First-principles data

formula & system & functional & remark & lower end of the estimated range of log10 of the TiN(100) versus Al₂O₃ uptake-rate ratio at 250 °C & lower end of the estimated range of log10 of the TiN(100) versus Al₂O₃ uptake-rate ratio at 350 °C & log10(r_TiN(100)/r_Al₂O₃) upper bound (250 °C) & log10(r_TiN(100)/r_Al₂O₃) upper bound (350 °C) \\
\hline
bare TiN(100) vs. amorphous Al₂O₃ (7.2 OH nm⁻²) & initial uptake of bis(tert-butylimido)bis(dimethylamido)molybdenum after the inhibitor pyridine (100 Pa; a full layer wherever it stays), precursor pressure at the surface 10 Pa & transition-state theory on rev-vdW-DF2//r²SCAN+rVV10 (no better than guessing on published processes) & this method missed its lab check on sticking probabilities; first steps on ideal surfaces, not a film's selectivity; one patch of a glass that a learned potential made; the limits are for a further step that takes 1 s or no time; the slab has a lower form; this approach missed its lab check on selectivity; uptake on TiN(100) may be too low & -46.3 & -39.1 & -45.0 & -38.0 \\